compound, symmetry, system, experiment, theory, remark, result
InPS2Se2, C2, -, -, r2SCAN, -, length of lattice vector a 8.319 angstrom; b 9.285 angstrom; lattice constant c 5.817 angstrom; crystallographic density D_x 3.772 g/cm^3; ⟨d_NN⟩ 2.183 angstrom; interaxial angle β in the conventional cell 133.9 deg
LaMn₂AlGaGe, "P4mm, tetragonal", -, -, PBEsol, -, net spin moment 0.24 μB per atom
PtAu, "R3̄m, rhombohedral", -, "Au0.5Pt0.5 (alloy): resistivity 43.5 μΩ cm (quenched single-phase solid solution, approximate maximum near 50% Au)", r2SCAN, -, "phonon contribution to the basal-plane electrical resistivity at 300 K 4.622 uOhm cm; ρ_c (phonon-limited, 300 K) 3.238 uOhm cm; dimensionless electron–phonon coupling λ_el-ph 0.218; 300 K electron mean free path 26.79 nm"
ordered Hf₀.₅Zr₀.₅Ga, "Amm2, orthorhombic", -, -, r2SCAN, -, volume per atom 18.8 A^3/atom
WMoSe3Te, P3m1, -, -, r²SCAN+D3(BJ), -, formation energy per atom -0.55 eV/atom
Cd4Al3GaAs4O4, P1, on the lattice of Mg4Al3GaAs4O4, -, r2SCAN, without LO-TO splitting, highest Γ-point phonon frequency 734 1/cm
Y2Pt3Cu, R-3m, -, -, PBEsol, -, calculated band gap 0.00 eV
In₅Sb₃Se₃, "Pmm2, orthorhombic", -, -, r2SCAN, doubtful: the gap is so narrow that the bands may be inverted, hole eff. mass (directional harmonic avg.) 0.116 mₑ